r²SCAN run on trigonal NbPd17Au7Zn11Al12 (P3m1) finished: ΔH_f = -0.60 eV/atom
r²SCAN run on SrTiO3 (R-3c) finished: ΔH_f = -3.45 eV/atom; vs experimental value: SrTiO3 (cubic, Pm-3m): formation enthalpy = -1684 kJ/mol
rev-vdW-DF2 run on Ba4Te3 (R-3m) finished: ΔH_f = -1.51 eV/atom
HSEsol run on BaSrSi4 (Pnma) finished: ΔH_f = -0.40 eV/atom
HSE run on tetragonal KNN (KNaNb2O6) (P4mm) finished: ΔH_f = -2.58 eV/atom
r²SCAN run on ScPt4In (Amm2) finished: ΔH_f = -0.89 eV/atom
r²SCAN run on BaVO3 (Pm-3m) finished: ΔH_f = -2.96 eV/atom
HSEsol run on triclinic Al3TeSeS (P-1) finished: ΔH_f = -0.74 eV/atom
vdW-DF3-opt2 run on Nb4Si2S8Cl3F3 (R3m) finished: ΔH_f = -1.54 eV/atom
r²SCAN run on hexagonal Re4MnC3 (P-6m2) finished: ΔH_f = 0.01 eV/atom
r²SCAN run on tetragonal Hf4ZrN4 (I4/m) finished: ΔH_f = -1.72 eV/atom
r²SCAN run on orthorhombic MoTc2B (Cmcm) finished: ΔH_f = -0.32 eV/atom
r²SCAN+D4 run on Ti2Nb4N3Cl6 (C2/m) finished: ΔH_f = -1.58 eV/atom
r²SCAN run on hexagonal Hf3Ti3BBi2 (P-62m) finished: ΔH_f = -0.30 eV/atom
r²SCAN+rVV10 run on NaGdHg30Se8S24 (Cm) finished: ΔH_f = -0.29 eV/atom
r²SCAN run on tetragonal Th2O2S (I4/mmm) finished: ΔH_f = -3.00 eV/atom
r²SCAN+rVV10 run on rhombohedral lanthanum borate (LaBO3) (R3m) finished: ΔH_f = -3.31 eV/atom
r²SCAN+rVV10 run on K2MgSiS4 (Fddd) finished: ΔH_f = -1.38 eV/atom
r²SCAN+rVV10 run on trigonal Cs2Sc6GeTe8 (P-31m) finished: ΔH_f = -1.39 eV/atom
r²SCAN run on Ca3Mo2O7 (Cmc21) finished: ΔH_f = -2.70 eV/atom
r²SCAN run on triclinic MnPdAu (P1) finished: ΔH_f = -0.37 eV/atom
r²SCAN run on tetragonal HfTaC2 (P4/mmm) finished: ΔH_f = -0.90 eV/atom
r²SCAN run on Ni4GaSi7 (R3m) finished: ΔH_f = -0.37 eV/atom
r²SCAN+U run on Cu2Ta4O11 (C2/c) finished: ΔH_f = -2.71 eV/atom